DFT results

Within PBEsol, LuSc3N4 (P-6m2) is found to have a ΔHf of -1.90 eV/atom.